Calculated properties

We ran PBEsol+SOC on α-Sr$_2$VO$_4$ and found that its density of states within about 0.2 eV of the Fermi level is 0.320 states/eV per atom, its largest spin moment on one atom is 0.746 μB and its largest orbital moment on one atom, in size is 0.022 μB.

We ran PET-OMAD-S (machine-learned potential) on SrCa$_2$Ga$_3$ (P4/mmm) and found that its energy of formation is -0.41 eV per atom.